Simulation summary

formula  theory  remark  migration activation energy of Ru monovacancies along [1-100] [eV]  migration activation energy of Ru monovacancies along [11-2-6] [eV]  self-interstitial migration barrier along [1-100] (Ru) [eV]  self-interstitial migration barrier along [11-2-6] (Ru) [eV]
grain boundary self-diffusion along the (11-21)[1-100] symmetric tilt boundary in hcp Ru  DFT-r2SCAN  this method missed its lab check  1.16  1.26  0.43  0.43